Simulation summary

Ca2BN2F (#62), Ni incorporated on the B sublattice (Ni_B), 1/8 substitution | r²SCAN | substitution energy: 5.03 eV
Sr3Au3Al2 (P21/m), Ag substituting for Au (8-fold site), 1 in 12 | MS-PBEl (remark: doubtful: it includes the strain energy of another functional's geometry) | substitution energy: 1.03 eV
TiCoSi (P-62m), In substituting for Ti, 1 in 9 | rMS-RPBEl (remark: doubtful: it includes the strain energy of another functional's geometry) | substitution energy: 2.97 eV
Li2GeZrSe4 (#10), Sb incorporated on the Se sublattice (Sb_Se) (next to 1 Ge, 3 Li and 2 Zr), 1/16 substitution | PBEsol | substitution energy: 2.27 eV
Al2In4N3P3 (#8), Se incorporated on the P sublattice (Se_P) (next to 2 Al and 2 In), 1/9 substitution | LDA (remark: doubtful: it includes the strain energy of another functional's geometry) | substitution energy: -0.68 eV
ordered Hf0.25Zr0.25Ti0.5N (#166), Ta incorporated on the Hf sublattice (Ta_Hf), 1/4 substitution | HSE06 (remark: doubtful: it includes the strain energy of another functional's geometry) | substitution energy: 1.50 eV
ZnCu2Au (#47), Ga incorporated on the Cu sublattice (Ga_Cu), 1/16 substitution | MACE-MPA-0 (machine-learned potential) | substitution energy: -0.06 eV
In3MoZr4 (#123), Hf incorporated on the Zr sublattice (Hf_Zr) (13-fold site), 1/16 substitution | WC (remark: doubtful: it includes the strain energy of another functional's geometry) | substitution energy: 0.03 eV
ordered In0.5Ga0.5As0.375Sb0.625 (#25), Sn incorporated on the Sb sublattice (Sn_Sb) (site 2 of 5), 1/10 substitution | LDA (remark: doubtful: it includes the strain energy of another functional's geometry) | substitution energy: 0.44 eV
1T-hafnium ditelluride, Na incorporated on the Hf sublattice (Na_Hf), 1/9 substitution | r²SCAN (remark: doubtful: it includes the strain energy of another functional's geometry) | substitution energy: 2.70 eV
Ga4RhIr2 (#139), Co incorporated on the Rh sublattice (Co_Rh), 1/4 substitution | PET-OMat-S (machine-learned potential) | substitution energy: 0.88 eV
NiPd3Se4 (#84), Bi incorporated on the Pd sublattice (Bi_Pd) (site 1 of 2), 1/12 substitution | SevenNet-0 (machine-learned potential) | substitution energy: 0.26 eV
Zn4AuIr2 (#65), Cd incorporated on the Zn sublattice (Cd_Zn) (11-fold site), 1/16 substitution | vdW-DF-C09 (remark: doubtful: it includes the strain energy of another functional's geometry) | substitution energy: 0.58 eV
Ba2ZnO2Cl2 (C2/m), Sb substituting for Zn, 1 in 6 | PBEsol+D3(BJ) (remark: doubtful: it includes the strain energy of another functional's geometry) | substitution energy: 2.47 eV
IrNbSr (#129), Zr incorporated on the Nb sublattice (Zr_Nb), 1/8 substitution | OFR2 (remark: doubtful: it includes the strain energy of another functional's geometry) | substitution energy: -0.62 eV
magnesium boron nitride (#123), Lu incorporated on the Mg sublattice (Lu_Mg) (4-fold site), 1/12 substitution | PBEsol | substitution energy: -1.23 eV
Ga2CuPtY (#129), Pd incorporated on the Pt sublattice (Pd_Pt), 1/6 substitution | HSE06 (remark: doubtful: it includes the strain energy of another functional's geometry) | substitution energy: 0.37 eV
AuSrAs (#194), S incorporated on the As sublattice (S_As), 1/8 substitution | r2SCAN+rVV10 | substitution energy: 0.07 eV
Zn2CdTe3 (#20), Ga incorporated on the Zn sublattice (Ga_Zn) (site 2 of 2), 1/8 substitution | GAM (remark: doubtful: it includes the strain energy of another functional's geometry) | substitution energy: 0.55 eV
h-yttrium indium oxide, Si incorporated on the In sublattice (Si_In), 1/6 substitution | PBEsol (remark: doubtful: the cell isn't fully relaxed) | substitution energy: -2.00 eV
Cu10ZrSr (#47), Pd incorporated on the Cu sublattice (Pd_Cu) (site 2 of 5), 1/20 substitution | r²SCAN | substitution energy: -0.97 eV
WV2O6 (P42/mnm), Cd substituting for W, 1 in 4 | AM05 (remark: doubtful: it includes the strain energy of another functional's geometry) | substitution energy: 2.19 eV
VBa2N3 (#64), As incorporated on the N sublattice (As_N) (site 2 of 3), 1/12 substitution | LDA (remark: doubtful: it includes the strain energy of another functional's geometry) | substitution energy: 1.53 eV
GaIr2Mn2Ti2Si (#115), Al incorporated on the Si sublattice (Al_Si), 1/4 substitution | PET-OMat-S (machine-learned potential) | substitution energy: 0.27 eV